Computed values

When C1 Rh1 V2 (P6<sub>3</sub>/mmc) is calculated with PBEsol, the B<sub>0</sub> is 263 GPa. When Ag1 Ga1 O8 S1 Se1 (Cm) is calculated with PBEsol (remark: doubtful: the cell is unstable against strain in DFT), the B<sub>0</sub> is 45 GPa.